surface reaction CH3CH_ads → CH3C_ads + H_ads on single-crystal Mo(321) by RPBE//rev-vdW-DF2 (remark: not checked against measurements) -> reaction energy with each species adsorbed separately -0.69 eV
the reaction Ru(C2H5)F4* + H* → RuF4* + C2H6* on Ru(0001) by rev-vdW-DF2 (remark: this method puts whole depositions too far uphill) -> reaction energy with each species adsorbed separately 0.23 eV